Simulation summary

barium manganese oxide (Ba8Mn8O21) in C2 by HSE => computed direct band gap 2.69 eV, computed band gap with SOC 2.64 eV
yttrium rhodium titanium oxide (YRhTiO5) in Pbam by r²SCAN => E_f -2.7 eV/atom
lanthanum bismuth oxide (LaBiO2) in P-1 by PET-MAD, harmonic, on a structure that the potential relaxed and DFT didn't => lowest zone-center optical phonon frequency (MLIP, imaginary shown as negative) 3 cm^-1, ML-potential frequency of the top Gamma-point phonon excluding the LO shift 638 cm^-1, MLIP-predicted frequency of the softest cell-doubling mode (negative for an unstable mode) -40 cm^-1, MLIP minimum phonon frequency ω_min (negative if imaginary, otherwise 0) -40 cm^-1, highest phonon wavenumber calculated with a machine-learning force field 638 cm^-1
Y2Fe3Os intermetallic in R-3m by r²SCAN (remark: the magnetic order is undecided) => maximum local magnetic moment 2.76 μ_B, magnetization 0.00 T, absolute spin polarisation at the Fermi level 0.00 %, energy of the lowest non-ferromagnetic order relative to the ferromagnetic state -1.7 meV per magnetic atom
CoGaAl intermetallic in Cmcm by r²SCAN => E_f -0.3 eV/atom
scandium molybdenum oxide (Sc3MoO6) in Ia-3 by r²SCAN+U => E_f -3.5 eV/atom
barium samarium manganese oxide (Ba2Sm2Mn4O11) in Ibam by r²SCAN => E_f -2.8 eV/atom
PbFCl-type zirconium oxysulfide, compare: structure by LDA against the same structure relaxed again => E − E_ref (LDA, ref: lower-energy structure in the trial report) -45 meV per atom